Simulation summary

La3Ir0.5Sb0.5O7 (space group Cmcm), random substitutional alloy; r²SCAN; mixing energy 1.9 meV/atom; interaction parameter 0.084 eV per shared site; net spin moment 0.00 μB/atom
Zr0.625Cr0.375O2 (space group P2_1/c), random substitutional alloy; r²SCAN; mixing energy 60.6 meV/atom; interaction parameter 0.776 eV per shared site; net spin moment 0.00 μB/atom; volume above Vegard's law 1.7 %